Simulation summary

| compound | system | functional | remark | result |
|---|---|---|---|---|
| amorphous SiO2 with one OH group per six Si atoms (Si36O75H6 model) | one Ne atom | PBE0-D3(BJ) on r²SCAN+rVV10 geometries | not checked against measurements; the glass is a bond-switching model | solution energy at the lowest site (from the free gas, negative if bound, median over 5 cells) -0.09 eV |
| bond-breaking step that turns adsorbed CH3CHCH into adsorbed CH2CHCH plus hydrogen adatom on N/Ti-terminated TiN(100) | - | harmonic transition-state theory on RPBE//rev-vdW-DF2 | - | log10 of the forward rate constant in s⁻¹ (200 °C) -3.0; log10 of the forward rate constant in s⁻¹ (300 °C) -0.4; log10 of the forward rate constant in s⁻¹ (400 °C) 1.4; log10 of the backward rate constant in s⁻¹ (300 °C, per site at unit coverages) 7.8 |
| SiH3Cl adsorbed on Si-terminated ZrSi2(021) (axes c < a < b) | - | rev-vdW-DF2 | - | zero-point energy change on adsorption 0.02 eV; net Bader charge on the adsorbate -0.13 e; work function change on adsorption (one adsorbate per 0.92 nm²) 0.22 eV; highest harmonic wavenumber of the adsorbate 2212 cm-1 |
| Ga-substituted ZnO (P63mc, Zn-site dopant fraction 2.08%, dopant density 8.8×10²⁰ cm⁻³) | periodic dopants in charge state q = 0, undoped lattice parameters from r2SCAN, w/o SOC | r2SCAN | the same calculation in HSE06 missed its lab check | calculated change in the band gap on doping (between the host-like band edges) -0.043 eV |
| SiOH* → OH* + Si* on Mo(321) | - | RPBE//rev-vdW-DF2 | not checked against measurements | reaction energy (each species adsorbed separately) -0.99 eV |
| bare (010) surface of NiSi (space group Pnma, b < a and b < c) | surface Si atom (bonded to 4 Ni, and to O of the adsorbate; level with the adsorbate-free surface's top heavy atom) beside reacted N2O (split into N2 (on Ni) and O (on Si)), adsorbed at a surface density of 0.89 × 10¹⁴ per cm² | RPBE ΔSCF on r²SCAN+rVV10 geometries | its lab check passed, but had no case like this; the thin slab distorts; the surface is metastable, as it has a lower form; other products may be lower | core-level Si 2p3/2 binding energy (from the Fermi level, calibrated to one measured line) 100.00 eV; core-level Si 2p3/2 binding-energy shift (relative to the substrate's own line) 0.32 eV |
| gaseous TaF4(NHtBu) | name: (tert-butylamido)tetrafluorotantalum | binary-encounter-Bethe (BEB) theory on Hartree-Fock orbitals with an ωB97M-V threshold | not checked against measurements; Hartree-Fock's electronic state may differ from DFT's | total electron-impact ionization cross section at 12 eV 0.208 Å²; total electron-impact ionization cross section at 15 eV 0.790 Å²; total electron-impact ionization cross section at 20 eV 3.58 Å²; total electron-impact ionization cross section at 30 eV 9.63 Å²; total electron-impact ionization cross section at 50 eV 15.6 Å²; total electron-impact ionization cross section at 70 eV 17.8 Å² |
| the reaction Ir(MeCp)(cod)* → Ir(cyclo[C(CH2)CHCHCHCH])(cod)* + H* on Ir(111) precovered with 0.6 (MeCp) per nm² | 1.61 nm² cell, cod: 1,5-cyclooctadiene | rev-vdW-DF2 | this method missed its lab check on clean surfaces' barriers; any barrier to entering the layer is left out | energy of the transition state relative to the gas-phase reactant -0.43 eV |
| gaseous Ir(acac)(C4H6)⁻ | doublet, anion of: (acetylacetonato)(butadiene)iridium | ωB97X-D3(BJ) | - | Ir-O distance (center to ligand) 2.018 Å; shortest Ir-C distance (center to ligand) 2.057 Å; longest Ir-C distance (center to ligand) 2.101 Å; C4H6-Ir-O angle 135 degrees; O-Ir-O angle 90 degrees |
| a-SiCN:H (39 at.% H, Si36N22C28H54) | reaction Si-CH3 + NH3 → Si-NH2 + CH4 of one molecule with one Si-CH3 bond, lowest value found among bonds of this type | r²SCAN+rVV10 | barely checked against measurements; the glass is a bond-switching model; probably about 0.2 eV too low, to judge by coupled cluster on molecules | transition-state energy (relative to the free gas and the empty glass) 1.52 eV |
| reaction Ti(CH3)* + H* → Ti* + CH4* on Si-terminated TiSi(210) (axes b < c < a) | - | optB88-vdW//rev-vdW-DF2 | the same calculation in rev-vdW-DF2 missed its lab check; the saddle is only one stage's, and another may be higher; DFT didn't follow the whole path | activation barrier from the separately adsorbed reactants 0.52 eV |
| single Mg atom on unsupported 1H-phase WSe2 monolayer with a pore left by removing one W and its full shell of six Se | at its adsorption site | r²SCAN+rVV10 | this method missed its lab check | distance from the sheet's mid-plane 0.01 Å |
| one additional H atom incorporated in an amorphous TaN matrix | mean over cells, at the highest saddle of the easiest endless path | r2SCAN | a learned potential made the glass | distance from H to the nearest host atom 1.62 Å; coordination number of H 3 |
| the gas-phase reaction MoF6 + Si(NH2)3 → MoF5 + SiF(NH2)3 | second reactant: a molecular model of a K centre, which is a threefold Si with an unpaired electron; surface modeled: silicon nitride | PBE0-D3(BJ)//ωB97X-D3(BJ) | not checked against measurements; the pair has a much lower bound form, so the molecule may stay on the site instead | reaction enthalpy at 298 K -308.5 kJ/mol |
| W/o-Hf0.5Zr0.5O2/W stack in short circuit ((001)-oriented Pca2_1 film, (110)-oriented metal) | 8 cation planes thick, ordered alloy, bcc W strained to fit the film, single domain, polarization counted from cubic fluorite, with Si in place of all the outermost cations at its top interface, polarized away from the top interface | r²SCAN+rVV10 | not checked against measurements; an interface reacted | shift of the top interface's electron barrier from the stoichiometric interface's 0.09 eV |
| solid Zn(C14H24N)(Et) (C14H24N has SMILES Cc1c(C)c(C)[c-](CCCN(C)C)c1C) | molecular crystal, space group Pna21, 4 formula units per primitive cell | rev-vdW-DF2 | - | density 1.251 g/cm³; shortest lattice constant 10.475 Å; middle lattice constant 12.156 Å; longest lattice constant 12.544 Å |